Calculated properties

When Fe on Al's site in zinc-blende AlAs (F-43m) (in its lowest form at each charge) is calculated with DD-r2SCAN (remark: not checked against measurements), the isotropic principal value of the elastic dipole (positive if it expands the crystal) (charge 0) is -0.1 eV.

We ran r2SCAN meta-GGA on a substitutional Zr impurity (Zr_Au) in gold (Au) (Fm-3m) (remark: the same calculation in PBEsol missed its lab check) and found that its isotropic principal value of the elastic dipole (positive if it expands the crystal) is 3.5 eV.

When Sb on Ga's site in zinc-blende GaP (F-43m) (in its lowest form at each charge) is calculated with HSE06 hybrid DFT (remark: not checked against measurements), the isotropic principal value of the elastic dipole (positive if it expands the crystal) (charge +2, Fermi level at the valence band top) is 7.3 eV.

We ran RPBE on a substitutional Re impurity (Re_Nb) in bcc niobium metal (remark: the same calculation in PBEsol missed its lab check) and found that its isotropic principal value of the elastic dipole (positive if it expands the crystal) is -4.5 eV.